Within r2SCAN-D4//ωB97X-D3(BJ), the reaction MoO(NH2)2(g) → Mo(NH2)2(g) + O(g) (remark: not checked against measurements; a ground state's spin is unsure) is found to have an energy required to break the bond at T = 0 K of 6.57 eV.

wurtzite Al0.67Sc0.33N with Ca on 4.17% of the cation sites and Si on 4.17% of the cation sites (stress-free, one quasi-random Al28Sc16Si2Ca2N48 cell, single domain) was studied in r2SCAN (remark: the same calculation in r2SCAN+rVV10 missed its lab check), where its piezoelectric coefficient d33 equals 20.1 pm/V, its piezoelectric coefficient d31 equals -7.5 pm/V, its piezoelectric coefficient d15 equals -2.9 pm/V and its effective piezoelectric coefficient d33,f of a clamped film along c equals 10.93 pm/V.

The Zn(In)–F(O) pair in bixbyite indium oxide in Ia-3 (q = 0, 6-fold coordinated In site, host In–O bond lengths 2.13–2.23 Å) was studied in r2SCAN, where its avg. Bader charge (2 O sites, 2.2 Å from defect center) equals -1.28 e, its Bader atomic charge at a single O site (distance to defect centre: 2.4 Å) equals -1.28 e, its Bader atomic charge at a single O site (distance to defect centre: 2.7 Å) equals -1.28 e, its avg. Bader charge (2 In sites, 2.7 Å from defect center) equals 1.95 e, its Bader atomic charge at a single In site (distance to defect centre: 3.1 Å) equals 1.96 e and its Bader atomic charge at a single O site (distance to defect centre: 3.1 Å) equals -1.28 e.

Within transition-state theory on HSE06-D3(BJ)//r2SCAN+rVV10, the reaction O-H* + Ta(NMe2)5 → O-Ta(NMe2)4* + HNMe2 (Ta(NMe2)5 = pentakis(dimethylamido)tantalum) at a full inhibitor layer of bis(dimethylamino)dimethylsilane (bound by SiMe2(NMe2)2 + H* → SiC4H12N* + C2H7N; 0.7 per nm²) on model SiOCH: methylated a-SiO2, 2.8 Si-CH3 nm⁻², 1.4 OH nm⁻² (cell footprint 1.45 nm², gas pressure set to 10 Pa) (remark: not checked against measurements; from a constrained structure, not a true saddle; one patch of a glass that a learned potential made; the slab may have a lower form; with estimated vibrations) is found to have a lg(r_net / s⁻¹) per site, competing pathways excluded, T = 150 °C of -6.2, a lg(r_net / s⁻¹) per site, competing pathways excluded, T = 250 °C of -5.4 and a lg(r_net / s⁻¹) per site, competing pathways excluded, T = 350 °C of -4.8.

Within ωB97M-V/C-PCM//B3LYP-D4, the aqueous cleavage of the Si-O bond of Si(CH2Cl)(OH)2-OSiH3 (a cluster model of a low-k film or a silane's monolayer) by HF with H3O⁺ (3 extra explicit H2O, [preassociated etchant] = 1 M, associative mechanism) (remark: this method missed its lab check) is found to have an activation free energy at 25 °C (largest rise from the reactants or any earlier minimum) of 78.5 kJ/mol and a log10 of the per-bond transition state theory rate in s⁻¹ at 25 °C with 1 M preformed etchant complex of -1.0.

The band of the umbrella of NH3 bonded to Al (3 modes per cell) on AlN(0001) with Al on-top site coverages θ(NH2) = 0.75 and θ(NH3) = 0.25 (lateral cell size 1.0 nm²) was studied in rev-vdW-DF2 (remark: not checked against measurements; the slab has an unscreened polarization field), where its infrared intensity per cell for polarization perpendicular to the surface equals 89 km/mol.

the gas-phase dissociative electron attachment e⁻ + ZnEt(NMe2) → ZnEt⁻ + NMe2 was studied in PBE0-D3(BJ)//ωB97X-D3(BJ) (remark: not checked against measurements), where its thermochemical threshold at 0 K equals 2.04 eV.

gaseous Co(CO)2(NO)(PH3) (name: dicarbonyl(nitrosyl)(phosphine)cobalt) was studied in binary-encounter-Bethe (BEB) theory on Hartree-Fock orbitals with an ωB97M-V threshold (remark: not checked against measurements; its ionization threshold is unsure; Hartree-Fock's electronic state may differ from DFT's; spin-contaminated), where its total electron-impact ionization cross section at 8 eV equals 0.00289 Å², its total electron-impact ionization cross section at 10 eV equals 0.191 Å², its total electron-impact ionization cross section at 12 eV equals 0.523 Å², its total electron-impact ionization cross section at 15 eV equals 1.21 Å², its total electron-impact ionization cross section at 20 eV equals 3.18 Å² and its total electron-impact ionization cross section at 30 eV equals 7.43 Å².

Within r2SCAN-D4//ωB97X-D3(BJ), electron-impact ion-pair formation from gas-phase MoF5 giving MoF4⁺ and F⁻ (remark: not checked against measurements) is found to have a thermochemical threshold at 0 K of 10.26 eV.

Within CCSD(T)//ωB97X-D3(BJ), the gas-phase dissociation SiMe2(SiH3) → SiMe(SiH3) + CH3 (remark: not checked against measurements) is found to have an energy required to break the bond at T = 0 K of 2.81 eV.

Within rev-vdW-DF2, OH adsorbed on Rh(111) precovered with 1.9 acac per nm² (1.57 nm² cell, acac: acetylacetonate) is found to have a shortest adsorbate-to-substrate O–Rh bond distance of 2.12 Å and an O–H bond length in the adsorbate of 0.99 Å.

Within HSE06 on r2SCAN geometries, an O atom (bonded to 2 In, 1 Ga and 1 Zn at 1.85 to 2.33 Å) in a-In–Ga–Zn–O with cation ratio In:Ga:Zn = 2:1:1 (quenched, defect-free, sample ID 5) (remark: such values missed their lab check; a learned potential made the glass) is found to have a ¹⁷O QCC (C_Q) of -1.91 MHz.

Within B2GP-PLYP-D3(BJ)//ωB97X-D3(BJ), the gas-phase dissociative ionization e⁻ + Hmmp → CH3OCHC(CH3)2OH + H⁺ + 2 e⁻ (parent molecule: 1-methoxy-2-methyl-2-propanol) (remark: this method's mean absolute error is over its lab check's limit) is found to have a thermochemical threshold at 0 K of 17.57 eV.

Within harmonic transition-state theory on RPBE//rev-vdW-DF2, scission of SiClF3* into SiClF2* and F* on the (100) face of the δ phase of Ni2Si terminated by Ni (axes b < a < c) (remark: DFT didn't follow the whole path) is found to have a log10 kb (s⁻¹ per site, unit coverages) at 300 °C of 0.6 and a log10 γ at 300 °C, γ = reaction probability per gas-surface collision of -14.3.

The N(O)–F(O) pair in beta-gallium oxide (charge +1, spin 1/2, on the O site with 3 Ga at a mean 1.91 Å and the O site with 3 Ga at a mean 1.87 Å, about C1 symmetry, nucleus: O with 3 Ga at 1.80 to 1.97 Å, 2.88 Å from the atom with the most spin) was studied in r2SCAN on HSE06 geometries, where its ¹⁷O NQCC equals 5.96 MHz and its atomic spin population (Voronoi partitioning) equals 0.033 electrons.

the gas-phase reaction AlEtCl2 → AlCl2 + Et was studied in a collision-limit estimate on CCSD(T)//PBE0-D3(BJ) (remark: not checked against measurements), where its log10 of the upper limit to the high-pressure-limit rate constant (s⁻¹) at 200 °C equals -16.8, its log10 of the upper limit to the high-pressure-limit rate constant (s⁻¹) at 300 °C equals -10.5 and its log10 of the upper limit to the high-pressure-limit rate constant (s⁻¹) at 400 °C equals -6.1.

Within HISS, an O vacancy holding two H in amorphous InGaZnO4 (cooled at 270 K/ps) (8 sampled sites that can trap electrons, Fermi level at the conduction band minimum) (remark: a learned potential made the glass; not checked against measurements) is found to have a fraction of sites where charge state +2 has the lowest formation energy of 75 % and a fraction of sites where charge state 0 has the lowest formation energy of 25 %.

Within rev-vdW-DF2, the reaction Hhfac* → hfac* + H* on Al-terminated θ-CuAl2(001) (Hhfac: hexafluoroacetylacetone (enol), hfac: hexafluoroacetylacetonate) (remark: not checked against measurements; the surface itself rearranges) is found to have a reaction energy relative to isolated adsorbed species, without coadsorbate interactions of -0.60 eV.

the 180° domain wall on the (21-30) plane in wurtzite GaN (IDB*-type boundary kinked every 2½ cells, advancing by displacement of its kinks, biaxially strained by +1% in the plane normal to the polar axis) was studied in r2SCAN+rVV10 (remark: not checked against measurements; small changes of the gap are unreliable), where its computed bandgap energy (of a single domain, on the supercell's k-mesh) equals 2.26 eV, its computed bandgap energy (with the walls, on the supercell's k-mesh) equals 2.24 eV, its upward shift of the valence band top from its single-domain position equals 0.05 eV and its conduction-band edge shift relative to a single domain equals 0.02 eV.

An O atom (bonded to 1 In, 1 Ga and 2 Zn; 3.44 Å from the defect) at an O vacancy holding two H (charge +2; as one H on metal and a hydroxyl; the missing O was bonded to 3 In; nearest metals In at 2.0 Å, In at 2.3 Å, In at 2.6 Å, In at 2.9 Å and In at 3.3 Å) in a-In–Ga–Zn–O with cation ratio In:Ga:Zn = 5:1:6 was studied in HSE06 on r2SCAN geometries (remark: such values missed their lab check; a learned potential made the glass), where its ¹⁷O QCC (C_Q) equals 2.54 MHz.

Within HISS + transition-state theory with r2SCAN prefactors, amorphous indium gallium zinc oxide (In:Ga:Zn = 5:1:3 in atomic ratio) with interstitial hydrogen (site average) (remark: a learned potential made the glass; not checked against measurements) is found to have a lg(k/s⁻¹) of the lowest-barrier H⁺ hop to a different O at 100 °C, charge state +1 of 3.2, a lg(k/s⁻¹) of the lowest-barrier H⁺ hop to a different O at 250 °C, charge state +1 of 6.3 and a lg(k/s⁻¹) of the lowest-barrier H⁺ hop to a different O at 400 °C, charge state +1 of 7.7.

Within ωB97M-V/SMD//B3LYP-D4, H3O⁺-mediated Si–O bond hydrolysis in SiF3–OSi(OH)F2 (SiO2 cluster model) in aqueous solution (3 additional explicit waters, etchant concentration 1 mol/L, associative mechanism, alternative to the lowest-energy path located) (remark: this method missed its lab check; probably too high, as the hydronium must stay beside the bond) is found to have an activation free energy at 25 °C (largest rise from the reactants or any earlier minimum) of 73.3 kJ/mol.

Within harmonic transition-state theory on optB88-vdW//rev-vdW-DF2, dissociation of adsorbed SiCl3N(CH3)2 into SiCl2N(CH3)2* and Cl* on Si-terminated C54 TiSi2(111) (remark: the same calculation in rev-vdW-DF2 missed its lab check on barriers) is found to have a log10 of the rate constant of the forward reaction in s⁻¹ at 200 °C of 3.3, a log10 of the rate constant of the forward reaction in s⁻¹ at 300 °C of 4.9, a log10 of the rate constant of the forward reaction in s⁻¹ at 400 °C of 6.0, a log10 kb (s⁻¹ per site, unit coverages) at 300 °C of -0.7 and a log10 γ at 300 °C, γ = reaction probability per gas-surface collision of -6.2.

germanium (space group Fd-3m) substitutionally doped with bismuth to 8.1×10²⁰ atoms/cm³ (1.85 atomic percent) (neutral dopants in a periodic supercell, undoped r2SCAN lattice parameters, without SOC, CBM taken at L) was studied in r2SCAN (remark: not checked against measurements), where its carrier group velocity at the Fermi surface divided by that of the pristine host band, corrected for the array's zone folding equals 0.98, its Bloch character of the unfolded band at the Fermi energy equals 92 %, its Bi-derived fraction of the band at the Fermi level EF equals 5.1 % and its contribution of the replaced host atom to the band at the Fermi surface before doping equals 1.9 %.